H8Mn3P2O12 (space group P21/c) / r²SCAN+rVV10 (remark: not the ground state) / net magnetization 0.6 Bohr magnetons per atom
Ti5Cr3C2N2 (space group C2), on the lattice of Ti5Mo3C2N2 / DFT (PBEsol) / net magnetization 0.1 Bohr magnetons per atom
MnFeSn (space group Pnma) / DFT-LDA / net magnetization 1.6 Bohr magnetons per atom
Rb3CrTe4 (space group I-43m), -1.5% biaxial strain in the (001) plane, other dimensions held / SOGGA / net magnetization 0.1 Bohr magnetons per atom
FeAgCu2 (space group I-4m2) / HSEsol / net magnetization 0.8 Bohr magnetons per atom
CrPt2Cd (space group P4/mmm), +2.4% uniaxial strain along [110], other dimensions held / r2SCAN meta-GGA / net magnetization 0.0 Bohr magnetons per atom
Fe3Mn2 (space group I4/mmm) / r²SCAN+rVV10 / net magnetization 1.8 Bohr magnetons per atom
Fe3PtNi2 (space group P3m1), on the lattice of Ru3PtNi2 / MS-PBEl / net magnetization 1.8 Bohr magnetons per atom